First-principles data

Be$_8$Rb$_2$As$_5$P (space group P2/m, No. 10) by optB88-vdW (remark: doubtful: it includes the strain energy of another functional's geometry) => energy of mixing from RbBe4P3 and RbBe4As3 in the R-3m structure 6.333 meV/atom